DFT results

Formula; Symmetry; Case; Functional; Remark; Result
amorphous InGaZnO4 cooled from the melt at 3 K/ps; -; "Ga atom (bonded to 4 O; 3.73 Å from the defect) at interstitial H (charge -1; as a hydroxyl; nearest metals Ga at 2.4 Å, Ga at 2.5 Å, Zn at 2.5 Å, Ga at 2.8 Å and In at 2.8 Å)"; DFT-r2SCAN; "such values missed their lab check; a learned potential made the glass; the structure isn't a minimum in HSE06; metals trap two of the electrons, and in HSE06 such forms are almost never as stable as charge +1; includes a lasting rearrangement of the glass"; "⁷¹Ga NMR quadrupolar coupling parameter C_Q 10.6 MHz; asymmetry η_Q of the quadrupole coupling tensor 0.46"
SiMe2(NMe2)2 adsorbed on bare Mo(110); -; coverage 0.89 per nm², intact; rev-vdW-DF2; at best metastable, as a reacted form is lower in r2SCAN+rVV10; shortest N(adsorbate)-Mo(surface) bond length 2.39 Å
gas-phase dissociative electron attachment e⁻ + EtOH → CH2OH + CH3⁻; -; parent molecule: ethanol; ωB97M-V//ωB97X-D3(BJ); not checked against measurements; thermochemical threshold at 0 K 3.63 eV
perovskite SrTiO3:Ba (3 Ba_Sr per 4 f.u.); -; lowest arrangement found, (001) film clamped to the lattice of SrMoO3, space group Pm; r2SCAN+rVV10; "not checked against measurements; for one orientation of the dopants"; "effective coordination number (ECN) of strontium 11.8; largest strontium shift from the ideal position 0.12 Å; average length of the bonds to titanium 1.955 Å; minimum bond length around Ti 1.854 Å; effective coordination number (ECN) of titanium 5.4; largest titanium shift from the ideal position 0.17 Å"
clean anatase TiO2 (001) slab; -; etch step F2(g) → F (on 1 O and 2 Ti) + F (on 1 Ti) (F2 breaking its F-F bond), in-plane supercell area: 1.28 nm2; RPBE//r2SCAN+rVV10; not checked against measurements; reaction energy relative to the separated reactants -2.69 eV
gas-phase ion-pair formation e⁻ + ZnEtF → ZnF⁻ + C2H5⁺ + e⁻; -; -; PBE0-D3(BJ)//ωB97X-D3(BJ); not checked against measurements; thermochemical threshold at 0 K 9.17 eV
silanol-terminated SiO2 (α-cristobalite, (101) face) with 4.9 single ≡Si–OH sites per nm²; -; "C atom (in C9H23HfN3; bonded to 3 H and N; C-N 1.45 Å; one of 2 alike) of the adsorbed product of the step O-Hf(NEtMe)3* + H → O-Hf(NEtMe)2(NMeCHMe)* + H2 (earlier: Hf(NEtMe)4 binds at O-H and loses NEtMe as HNEtMe), surface coverage 0.61 nm⁻²"; r2SCAN ΔSCF on r2SCAN+rVV10 geometries; "its lab check passed, but had no case like this; the product may have lower forms"; C 1s binding energy (referenced to the vacuum level of the adsorbate-free surface, calibrated to one measured line) 290.59 eV
gaseous tetrakis(dimethylamino)silane (Si(NMe2)4); -; "N atom (bonded to 2 C and Si; one of 4 alike), isolated molecule"; r2SCAN ΔSCF on r2SCAN+rVV10 geometries; -; "N 1s core-electron binding energy (CEBE) relative to vacuum after calibration to a single measured line 403.56 eV; N 1s chemical shift referenced to the nitrogen atom bonded to 3 H in the free NH3 molecule -1.96 eV; initial-state component of the N 1s binding energy shift with respect to N coordinated by 3 H atoms in gaseous NH3 -0.19 eV; final-state contribution to the N 1s core-level shift relative to N bonded to 3 H in gas-phase NH3 -1.77 eV"
the transition state for diffusion of H into the Al/Ni-terminated NiAl(110) surface; -; the most weakly bound atom of an adsorbed layer of 10.0 H atoms/nm² (7 per cell), with the others left on the surface, between its most stable site on the surface and that up to 2.15 Å deep; rev-vdW-DF2; -; "H vib. freq. (fixed host, lower of 2 modes ⊥ to path) 1303 1/cm; higher frequency of the two H modes orthogonal to the reaction coordinate in a rigid host 1430 1/cm"
aqueous deprotonation step [NbOF(OH)3(H2O)]⁻ → [NbOF(OH)4]²⁻ + H⁺; -; -; PBE0-D3(BJ)/SMD//B3LYP-D4 with 12 explicit outer waters; "the same calculation in ωB97M-V/SMD missed its lab check; the method's mean absolute error on like measurements is 2.2 log units"; −log K_a at 25 °C 6.5
gas-phase reaction Al(CH3CH(CH2)CH3)2(CH3O) → Al(CH3CH(CH2)CH3)(CH3O) + CH3CH(CH2)CH3; -; -; ωB97M(2)//PBE0-D3(BJ); not checked against measurements; Δ_rH(298 K) 331.9 kJ mol⁻¹
CCN(a) → CN(a) + C(a) on the ruthenium (10-15) surface; -; -; harmonic transition-state theory on r2SCAN+rVV10//rev-vdW-DF2; the same calculation in rev-vdW-DF2 missed its lab check on barriers; "decadic logarithm of the forward rate coefficient in s⁻¹ at 200 °C 0.8; decadic logarithm of the forward rate coefficient in s⁻¹ at 300 °C 2.9; decadic logarithm of the forward rate coefficient in s⁻¹ at 400 °C 4.4; common logarithm of the rate constant of the back reaction in s⁻¹ per site, at 300 °C and unit coverages -4.2"
AlN; P6_3mc; ordered alloy with Ga substituting for 1 of 6 Al atoms, wurtzite phase, neutral Al5GaN6 cell with P31m symmetry, sheared on the (10-10) plane in the [-12-10] direction, all other stresses relaxed to zero; DFT-r2SCAN; on a coarse k-mesh that may miss the band edges; band gap at the r2SCAN peak stress (highest occupied to lowest unoccupied level, zero if the solute adds carriers) 3.64 eV
beta-Si3N4; -; Zn_Si defect, charge -1, spin 1/2, about Cs symmetry, nucleus: Si with 4 N at 1.73 to 1.74 Å, 3.34 Å from the atom with the most spin, mean of 2 alike; PBEsol on HSE06 geometries; the isotropic part lacks core polarization; "²⁹Si a_iso 3.00 MHz; axial component b of the ²⁹Si hyperfine tensor (A∥ = a + 2b) -0.50 MHz"
Si(111), with one H on each top Si atom; -; etch step (*Si)GeF3 + F2(g) → *SiF + GeF4(g) (F2 breaking the last Ge-Si back bond), 1.15 nm² cell; RPBE//r2SCAN+rVV10; not checked against measurements; net reaction energy including product desorption, relative to the separated reactants -6.09 eV
wurtzite AlN with 33.3% Y on the cation sublattice; -; fully relaxed, one Al32Y16N48 SQS, uniform switching through the layered hexagonal (P6_3/mmc) structure; r2SCAN+rVV10; "this method missed its lab check; real films switch at far lower fields"; "intrinsic E_c from the steepest slope of the path (forward) 23.3 MV/cm; intrinsic coercive field for backward switching, from the steepest slope of the energy path 25.3 MV/cm"
Pca2₁ ZrO2 with 18.8% Ti on the cation sites; -; unstressed, one Zr26Ti6O64 special quasi-random structure, single-domain, long axis labelled 1, positive 3 along the polarization relative to the fluorite parent phase; DFT (LDA); "not checked against measurements; functionals disagree widely"; piezoelectric coefficient e33 -2.21 C/m²
the aqueous conversion of [Mn(C2H7NO)(H2O)4]²⁺ (octahedral, sextet, ligand bound by 1 alcohol OH and 1 amine N, protonated at coordinated alcohol O) to [Mn(C2H7NO)(H2O)5]²⁺ (octahedral, sextet, ligand bound by 1 amine N, protonated at alcohol O); -; "balanced by liquid water; ligand, in any protonation state: ethanolamine"; ωB97M-V/SMD//B3LYP-D4 with no outer waters; not checked against measurements; standard-state Gibbs free energy change (25 °C) 16.6 kJ mol⁻¹
Ni at the Rh(111)/α-quartz SiO2(0001) coincidence interface with O-terminated SiO2; -; 1 solute per 0.81 nm², 13:4 surface unit cell match, twist angle 13.9°, SiO2 strain -1.5% and -1.5%; DFT-r2SCAN; "not checked against measurements; an idealized interface, with no sites tried inside the SiO2; the host has moments that may be an artifact; the fracture surfaces are metastable; the bare oxygen-rich face may have a lower form"; solute segregation energy to the free Rh fracture surface relative to a substitutional site in bulk Rh (negative if bound) -0.69 eV
ZrO2 in the polar orthorhombic Pca2_1 structure with La replacing 3.12% and Y replacing 3.12% of the cations, charge-balanced by vacancies on 1.56% of the O sites; -; unstressed, one Zr30LaYO63 special quasi-random structure, single-domain, long axis labelled 1, positive 3 along the polarization relative to the fluorite parent phase; DFT-HSE06; not checked against measurements; "C44 84 GPa; C55 74 GPa; C66 108 GPa"
cyclo[CH(SiCl3)CHCHCHCH] adsorbed on Si-terminated PtSi(011) (axes b < a < c); -; -; optB88-vdW//rev-vdW-DF2; the same calculation in rev-vdW-DF2 missed its lab check on binding energies; "ΔG_ads (harmonic approximation, 200 °C, 10 Pa) -0.68 eV; ΔG_ads (harmonic approximation, 300 °C, 10 Pa) -0.37 eV; ΔG_ads (harmonic approximation, 400 °C, 10 Pa) -0.06 eV"
wurtzite Ga0.75Sc0.25N with Lu on 8.33% of the cation sites; -; stress-free, one quasi-random Ga32Sc12Lu4N48 cell; DFT-HSE06; not checked against measurements; "static dielectric constant perpendicular to c at fixed strain 10.29; static dielectric constant parallel to c at constant strain, ε_∥^S 13.07"
hydrogenated amorphous silicon carbide (SiC:H) with 42% H (modelled as Si40C44H60); -; one H2 molecule, at one cell's bottleneck, in a ring of 12 Si and 12 C atoms, centred 1.54 Å from the nearest atom of the undisturbed glass, closest contact H to H 1.50 Å, at the transition state; r2SCAN+rVV10; the glass is a bond-switching model; "highest harmonic frequency from the guest-only partial Hessian 4320 1/cm; 2nd largest harmonic wavenumber of the guest species with the host immobilized 840 1/cm; 3rd highest guest harmonic frequency in the frozen-host approximation 570 1/cm; 4th highest harmonic frequency from the guest-only partial Hessian 320 1/cm; 5th highest harmonic frequency from the guest-only partial Hessian 250 1/cm"
Y single atom on pristine 1H-phase TaS2 monolayer, free-standing; -; -; r2SCAN+rVV10 on rev-vdW-DF2 geometries; "not checked against measurements; noisy, as this method makes the sheet falsely magnetic"; out-of-plane migration barrier through the layer from the landing site 4.09 eV
Ca3Al2Ge2; Immm; r2SCAN-relaxed structure, a < b < c; LAK; -; Sharvin conductance per unit area through the (111) plane 0.248 ×10¹⁵ S/m²
gas-phase dissociative ionization e⁻ + Te(tBu)2 → Te(tBu)⁺ + tBu + 2 e⁻; -; -; ωB97M-V//ωB97X-D3(BJ); not checked against measurements; thermochemical threshold at 0 K 9.87 eV
wurtzite AlN with La on 25% of the cation sites; -; stress-free, one quasi-random Al36La12N48 cell, lowest unconstrained path found for polarization reversal in 48 formula units; r2SCAN+rVV10; -; "volume per cation at the transition state 25.40 Å^3; c/a ratio at the saddle point 1.584; theoretical band-gap energy (at the transition state) 2.35 eV"
β-Ga2O3; C2/m; As_O defect, O sublattice position coordinated by 3 Ga atoms, mean separation 1.87 Å, total spin magnetization 0 μB (charge state +1), 1 μB (charge state 0), metastable state of the 0 defect; HISS; "one charge is never the lowest (negative U); such values missed their lab check"; vertical optical ionization energy, electron to the conduction band, initial charge state 0 2.99 eV
TiAl; P4/mmm; coherent twin interface on the (111) plane, in-plane biaxial strain of −2% (negative = compressive); LDA on r2SCAN geometries; not checked against measurements; fault energy per unit area 83.3 mJ/m²
AlMe2(OiPr) adsorbed on hydroxylated monoclinic HfO2(-111), with 2.3 terminal OH, 2.3 bridging OH and 2.3 H2O per nm²; -; molecular adsorbate, areal density 0.76 nm⁻²; r2SCAN+rVV10; "not checked against measurements; counts from the monomer, though the vapour can be largely dimers"; E_ads (negative for stable adsorption) -2.34 eV
the reaction Al(CH3)ClF* → Al(CH3)F* + Cl* on Al/Rh-terminated RhAl(110); -; -; r2SCAN+rVV10//rev-vdW-DF2; this method puts whole depositions too far uphill; reaction energy relative to isolated adsorbed species, without coadsorbate interactions -0.08 eV
polar orthorhombic (Pca21) Hf0.5Zr0.5O2 with Al on 6.25% of the cation sites, Gd on 6.25% of the cation sites and compensating vacancies on 3.12% of the O sites; -; stress-free, one quasi-random Hf14Zr14Al2Gd2O62 cell, single domain, axis 1 the long one and 3 along the polarization as counted from fluorite; DFT-r2SCAN; "not checked against measurements; uncertain, as one strain is very soft"; "piezoelectric coefficient d31 4.0 pm/V; piezoelectric coefficient d32 -4.3 pm/V; piezoelectric coefficient d15 -3.7 pm/V; piezoelectric coefficient d24 28.3 pm/V"